Simulation summary

Q: What does r²SCAN give for ordered Rb0.5Li0.5NO3 (Pc, monoclinic)?
A: The calculated density is 2.52 g/cm³, the decomposition energy (negative if stable) is 22 meV per atom and the atomisation energy per atom is 3.91 eV atom⁻¹.